Calculations on B on Ga's site next to Fe on Ga's site in wurtzite GaN (space group P63mc) (charge -1, spin 2, about C1 symmetry, nucleus: Ga with 4 N at 1.90 to 2.01 Å, 3.09 Å from the atom with the most spin) with HSE06 (remark: the isotropic part lacks core polarization) yield an isotropic hf interaction constant a of ⁶⁹Ga of 6.74 MHz and a ⁶⁹Ga anisotropic hyperfine parameter b (A∥ = a + 2b) of 0.54 MHz.